RuTiTe [F-43m] was studied in DFT-r2SCAN, where its shear modulus equals 59 GPa and its E equals 159 GPa.